Calculated properties

compound & space group & case & theory & remark & binding energy of interstitial C to the vacancy (positive if they attract, without zero-point energy) [eV] & binding energy of interstitial C to the vacancy (positive if they attract, with zero-point energy) [eV] \\
\hline
ZrB$_2$ (zirconium boride) & P6/mmm & carbon trapped by the boron vacancy, carbon with 3 B in its first coordination shell & r2SCAN & not checked against measurements & 5.90 & 5.95 \\